Computed values

At the r2SCAN with HSE06 band edges level, the sodium vacancy in orthorhombic potassium sodium sulfide KNaS (space group Pnma) (remark: further charges may be stable) shows an acceptor ionization energy (0/−) of 1.01 eV and a transition level ε(0/−) measured down from the CBM of 2.61 eV.
At the r2SCAN with HSE06 band edges level, the magnesium vacancy in tetragonal SnMg2SiP4 (space group I-4) (2c site (0, 0.5, 0.25), most favorable growth conditions for this defect) (remark: further charges may be stable) shows an E_form at the VBM (q = +4) of 1.15 eV, an E_form at the VBM (q = +3) of 1.16 eV, an E_form at the VBM (q = +2) of 1.25 eV, an E_form at the VBM (q = +1) of 2.32 eV, an E_form at the VBM (q = 0) of 2.92 eV and an E_form at the VBM (q = -1) of 3.70 eV.
At the DFT (r2SCAN) level, the (001) monoclinic Ca-Al compound Ca13Al14 surface (space group C2/m) (outermost layer 2 Ca, subsurface Al) shows a vacuum work function of 2.91 eV.
At the DFT (r2SCAN) level, the neutral barium vacancy in double perovskite TaScBa2O6 (barium chemical potential at its upper limit) shows an unrelaxed formation energy E_f of 10.48 eV and a ΔM_tot of 1.9 μB.
At the r2SCAN with HSE06 band edges level, S vacancy in GeS2 (space group I-42d) shows a PL band width W(300 K) for hole capture by the -1 state of 0.43 eV.
According to r2SCAN with HSE06 band edges, the platinum interstitial in cubic magnesium monoxide (space group Fm-3m) (under the most favorable growth conditions for the defect) (remark: further charges may be stable) has an E_form at the VBM (q = +4) of 4.01 eV, an E_form at the VBM (q = +3) of 4.77 eV, an E_form at the VBM (q = +2) of 5.31 eV, an E_form at the VBM (q = +1) of 7.76 eV and an E_form at the VBM (q = 0) of 10.54 eV.
According to DFT (r2SCAN), dilute substitutional boron on the carbon site in tetragonal V5SiC2 (space group I4/mcm) (remark: with a chemical potential of -1.24 eV for the replaced atom) has a ΔH_sol (elemental solute reference) of -1.89 eV.
According to r2SCAN with HSE06 band edges, Li on Mg's site in La2MgPtO6 (space group P21/c) (in the growth that favours it most) (remark: further charges may be stable) has an E_form at the VBM (q = -1) of 1.02 eV.
At the hybrid DFT (HSE06) level, BaAu2F12 (space group P1) shows a computed electronic band gap of a single layer of 4.34 eV.
According to r2SCAN with HSE06 band edges, Al on Si's site in Ge3SiO8 (space group P3221) (remark: further charges may be stable) has an emission FWHM at 300 K for electron capture in charge state 0 of 0.73 eV.
According to r2SCAN+rVV10 with HSE06 band edges, Sn on As's site in BaGe2As2 (space group P42mc) has an emission FWHM at 300 K for electron capture in charge state 0 of 0.19 eV.
At the r2SCAN with HSE06 band edges level, substitutional cerium on the indium site in tetragonal ordered In0.5Al0.5P (space group P-4m2) (under the most favorable growth conditions for the defect) shows an E_form at the VBM (q = +1) of 1.89 eV, an E_form at the VBM (q = 0) of 2.29 eV, an E_form at the VBM (q = -1) of 4.85 eV and an E_form at the VBM (q = -2) of 7.58 eV.